Calculated properties

## KNaZrF6 (P-31c, #163)
r2SCAN results
mean Bader charge (K): 0.92 e
mean Bader charge (Na): 0.91 e
mean Bader charge (Zr): 2.86 e
mean Bader charge (F): -0.78 e

## SrCu2Al5 (Immm, #71)
r2SCAN results
mean Bader charge (Sr): 1.33 e
mean Bader charge (Cu): -2.79 e
mean Bader charge (Al): 0.85 e

## BaNi5Sb2 (Immm, #71)
r2SCAN results
mean Bader charge (Ba): 1.17 e
mean Bader charge (Ni): -0.18 e
mean Bader charge (Sb): -0.13 e

## FeO3 (C2/m, #12)
r2SCAN+U+rVV10 results
mean Bader charge (Fe): 1.90 e
mean Bader charge (O): -0.63 e

## Mo3Ru (Pm-3n)
r2SCAN results
mean Bader charge (Mo): 0.34 e
mean Bader charge (Ru): -1.01 e

## BaFe2GeN2 (P2_1/m, #11)
r2SCAN results
mean Bader charge (Ba): 1.50 e
mean Bader charge (Fe): 0.65 e
mean Bader charge (Ge): -0.39 e
mean Bader charge (N): -1.20 e

## C16H28N2O5S (P1, #1)
r2SCAN+rVV10 results
mean Bader charge (C): 0.33 e
mean Bader charge (H): 0.05 e
mean Bader charge (O): -1.16 e
mean Bader charge (N): -1.37 e
mean Bader charge (S): 1.75 e

## Sr2CaN (Immm, #71)
r2SCAN+rVV10 results
mean Bader charge (Sr): 1.05 e
mean Bader charge (Ca): 0.00 e
mean Bader charge (N): -2.09 e

## ThPb3 (Pm-3m, #221)
r2SCAN results
mean Bader charge (Th): 1.55 e
mean Bader charge (Pb): -0.52 e

## Ba3Au3Sn8 (C2/m)
r2SCAN results
mean Bader charge (Ba): 1.27 e
mean Bader charge (Au): -0.96 e
mean Bader charge (Sn): -0.12 e

## Sr2Pt3AuSb4 (P-4m2)
r2SCAN results
mean Bader charge (Sr): 1.46 e
mean Bader charge (Pt): -1.10 e
mean Bader charge (Au): -0.66 e
mean Bader charge (Sb): 0.26 e

## PdAu6In2 (C2/m)
r2SCAN results
mean Bader charge (Pd): -0.21 e
mean Bader charge (Au): -0.26 e
mean Bader charge (In): 0.89 e